Calculated properties

At the hybrid DFT (HSE06) level, tetragonal CsZn4As3 in P4/mmm shows a calculated direct band gap of 0.61 eV. At the DFT (r2SCAN) level, rhombohedral NaCo2CrS4 in R-3m shows a volumetric mass density of 3.71 g/cm^3, an E_hull (compound itself excluded from the hull) of 36 meV/atom and a cohesion energy of 4.08 eV per atom. According to r²SCAN+rVV10, rhombohedral Cs3BiSb6 in R3c has a mean atomic volume of 46.1 A^3/atom. According to DD-r²SCANH with spin-orbit coupling, monoclinic TeS2 in C2 has a calculated energy band gap of 1.78 eV. According to DFT (r2SCAN), Li12BaCa4 in P-6m2 has a formation energy of 0.01 eV per atom. At the DFT (r2SCAN) level, Hf(AsO4)Cl in C2/c shows a magnetic moment of 0.00 μB per atom. At the DFT (r2SCAN) level, orthorhombic TaOsSi in Pnma shows a mean atomic volume of 14.8 A^3/atom. At the r²SCAN+U level, orthorhombic Cs3CoO3(O3) in Ima2 shows a volumetric mass density of 3.58 g/cm^3. According to r²SCAN+U, tetragonal CrF4 in I41 has a volumetric mass density of 3.04 g/cm^3 and an E_hull (compound itself excluded from the hull) of 53 meV/atom. Experiment gives CrF4 (amorphous) a density of 2.89 g/cm³. According to DFT (r2SCAN), SrCuScS3 in Cmcm has an energy change ΔE on giving off solid S of 1.24 eV per atom and a first-stage gravimetric sulfur release capacity of 5.5 %. At the DFT (r2SCAN) level, orthorhombic Ba2MgHfTe5 in Cmc21 shows a volumetric mass density of 5.78 g/cm^3, an E_hull (compound itself excluded from the hull) of 46 meV/atom and a cohesion energy of 4.07 eV per atom. At the r²SCAN+U level, triclinic Fe2B2O5 in P-1 shows a mean atomic volume of 10.1 A^3/atom.